- rock salt GaN with Mg on 4.17% of the cation sites and Ta on 2.08% of the cation sites, stress-free, one quasi-random Ga45Mg2TaN48 cell: HSE06 on r2SCAN+rVV10 geometries (remark: not checked against measurements) highest occupied level relative to that of the wurtzite phase, aligned at the anions 0.11 eV, CBO with respect to the wurtzite phase (anion-aligned, positive if higher than in wurtzite) -1.15 eV
- zinc-blende-type BeO alloyed with Zn at a cation fraction of 25%, stress-free, one quasi-random Be36Zn12O48 cell: HSE06 on r2SCAN+rVV10 geometries (remark: not checked against measurements) highest occupied level relative to that of the wurtzite phase, aligned at the anions 0.00 eV, CBO with respect to the wurtzite phase (anion-aligned, positive if higher than in wurtzite) -0.20 eV
- Be-Si co-doped h-BN-like GaN (16.7% Be, 16.7% Si of cation sites), constrained to be planar, stress-free, one quasi-random Ga32Be8Si8N48 cell: HSE06 on r2SCAN+rVV10 geometries (remark: not checked against measurements) highest occupied level relative to that of the wurtzite phase, aligned at the anions 0.45 eV, CBO with respect to the wurtzite phase (anion-aligned, positive if higher than in wurtzite) -0.17 eV
- (Ca, O)-codoped zb-Al0.75Sc0.25N (Ca on 4.17% of cation sites, O on 4.17% of anion sites), stress-free, one quasi-random Al34Sc12Ca2N46O2 cell: HSE06 on r2SCAN+rVV10 geometries (remark: not checked against measurements) highest occupied level relative to that of the wurtzite phase, aligned at the anions -0.10 eV, CBO with respect to the wurtzite phase (anion-aligned, positive if higher than in wurtzite) -0.83 eV
- Li/In co-doped zinc-blende ZnO (16.7% Li and 16.7% In, as fractions of cation sites), stress-free, one quasi-random Zn32Li8In8O48 cell: HSE06 on r2SCAN+rVV10 geometries (remark: not checked against measurements) highest occupied level relative to that of the wurtzite phase, aligned at the anions -0.26 eV, CBO with respect to the wurtzite phase (anion-aligned, positive if higher than in wurtzite) 0.00 eV
- Zn-Ge co-doped h-BN-like AlN (16.7% Zn, 16.7% Ge of cation sites), constrained to be planar, stress-free, one quasi-random Al32Zn8Ge8N48 cell: HSE06 on r2SCAN+rVV10 geometries (remark: not checked against measurements) highest occupied level relative to that of the wurtzite phase, aligned at the anions 0.73 eV, CBO with respect to the wurtzite phase (anion-aligned, positive if higher than in wurtzite) -0.03 eV
- Be-Hf co-doped h-BN-like GaN (12.5% Be, 12.5% Hf of cation sites), constrained to be planar, stress-free, one quasi-random Ga36Be6Hf6N48 cell: HSE06 on r2SCAN+rVV10 geometries (remark: not checked against measurements) highest occupied level relative to that of the wurtzite phase, aligned at the anions 0.76 eV, CBO with respect to the wurtzite phase (anion-aligned, positive if higher than in wurtzite) -0.02 eV
- Sr/Zr co-doped zinc-blende GaN (4.17% Sr and 4.17% Zr, as fractions of cation sites), stress-free, one quasi-random Ga44Sr2Zr2N48 cell: HSE06 on r2SCAN+rVV10 geometries (remark: not checked against measurements) highest occupied level relative to that of the wurtzite phase, aligned at the anions 0.41 eV, CBO with respect to the wurtzite phase (anion-aligned, positive if higher than in wurtzite) -0.17 eV
- rock-salt AlN with 6.25% of the cations replaced by Ca and 2.08% of the N atoms removed for charge neutrality, stress-free, one quasi-random Al45Ca3N47 cell: HSE06 on r2SCAN+rVV10 geometries (remark: not checked against measurements) highest occupied level relative to that of the wurtzite phase, aligned at the anions 0.39 eV, CBO with respect to the wurtzite phase (anion-aligned, positive if higher than in wurtzite) 0.02 eV
- rocksalt-structured AlN with 4.17% of its cation sites taken by Sr and 4.17% by Si, stress-free, one quasi-random Al44Sr2Si2N48 cell: HSE06 on r2SCAN+rVV10 geometries (remark: not checked against measurements) highest occupied level relative to that of the wurtzite phase, aligned at the anions 0.41 eV, CBO with respect to the wurtzite phase (anion-aligned, positive if higher than in wurtzite) 0.59 eV
- (Si, C)-codoped zb-Al0.67Sc0.33N (Si on 8.33% of cation sites, C on 8.33% of anion sites), stress-free, one quasi-random Al28Sc16Si4C4N44 cell: HSE06 on r2SCAN+rVV10 geometries (remark: not checked against measurements) highest occupied level relative to that of the wurtzite phase, aligned at the anions -0.05 eV, CBO with respect to the wurtzite phase (anion-aligned, positive if higher than in wurtzite) -0.47 eV
- zinc-blende-type BeO alloyed with Zn at a cation fraction of 8.33%, stress-free, one quasi-random Be44Zn4O48 cell: HSE06 on r2SCAN+rVV10 geometries (remark: not checked against measurements) highest occupied level relative to that of the wurtzite phase, aligned at the anions 0.07 eV, CBO with respect to the wurtzite phase (anion-aligned, positive if higher than in wurtzite) -0.33 eV
- Be/Zr co-doped zinc-blende GaN (8.33% Be and 8.33% Zr, as fractions of cation sites), stress-free, one quasi-random Ga40Be4Zr4N48 cell: HSE06 on r2SCAN+rVV10 geometries (remark: not checked against measurements) highest occupied level relative to that of the wurtzite phase, aligned at the anions -0.12 eV, CBO with respect to the wurtzite phase (anion-aligned, positive if higher than in wurtzite) -0.15 eV
- rocksalt-structured GaN with 16.7% of its cation sites taken by Mg and 16.7% by Sn, stress-free, one quasi-random Ga32Mg8Sn8N48 cell: HSE06 on r2SCAN+rVV10 geometries (remark: not checked against measurements) highest occupied level relative to that of the wurtzite phase, aligned at the anions -0.24 eV, CBO with respect to the wurtzite phase (anion-aligned, positive if higher than in wurtzite) -0.05 eV